DFT results

* Nb5Ru6Pd in Immm: PET-OMat-S (machine-learned potential) bulk modulus 225 GPa
* In2AlN2As in Imm2, (100) surface, 9.2 Å film: r²SCAN electron affinity 4.51 eV
* IrNiCu₂Ag₃ in Cm: GGA-PBEsol calculated band gap 0.00 eV
* Zr₆CO in R32, neutral missing Zr atom (VZr) (next to 2 C), 32-atom cell, chemical potentials of the pure elements: r²SCAN defect formation energy 4.07 eV
* β-lead dioxide, Rh-on-Pb substitution (RhPb), 1 in every 8 substituted: r²SCAN (remark: doubtful) substitution energy 0.74 eV
* La₅In₂As in I4/mcm, Sn-on-As substitution (SnAs), 1 in every 4 substituted: r2SCAN+SOC (remark: doubtful: it includes the strain energy of another functional's geometry) substitution energy 0.81 eV
* CsSnS3 in P-1, (110) surface, 10.8 Å film: GGA-PBEsol ionization energy 5.29 eV
* Tl₃SCl in C2/m, neutral missing Tl atom (VTl) (next to 3 Cl and 1 S), 30-atom cell, chemical potentials of the pure elements: r2SCAN+SOC (remark: doubtful: it includes the strain energy of another functional's geometry) defect formation energy 0.71 eV
* MgSc₂In in Pmmm, neutral missing Sc atom (VSc), cell size N_atoms = 32: HSEsol density of states within about 0.4 eV of the Fermi level 0.586 states/eV per atom
* CdHgGeSiP4 in I-4: MACE-MPA-0+D3(BJ) (machine-learned potential) bulk modulus 83 GPa
* Cs2VF4 in I4/mmm: vdW-DF2 (remark: not the ground state) net moment 0.43 μB/atom
* LaZr₂Ga₂ in I4/mmm: HSE06 calculated band gap 0.00 eV